DFT results

Task: estimate the PBEsol ΔSCF on r2SCAN+rVV10 geometries result for an S atom (in SH; bonded to H, and to Ti of the surface; accepting an H bond from O) of the adsorbed product of the step H2S → SH* + H* (H2S dissociates at a bond to H) on bare r-TiO<sub>2</sub>(110) (rutile phase) (coverage 0.87 per nm²) (remark: not checked against measurements; the product may have lower forms).
Answer: S 2p3/2 XPS peak shift in binding energy, referenced to S with 2 bonded H neighbours in H<sub>2</sub>S vapour -2.74 eV